Ba3Ca2Eu3Mg4 (space group I4/mmm)
functional: GGA-PBEsol
remark: not the ground state
mixing enthalpy with respect to P4/mmm Ba3CaMg2 and P4/mmm Eu3CaMg2: 25.14 meV/atom
νH: 0.253
vL (polycrystal): 2.819 km/s
transverse elastic wave velocity in the polycrystal: 1.621 km/s
Debye temperature derived from elastic moduli: 158.9 K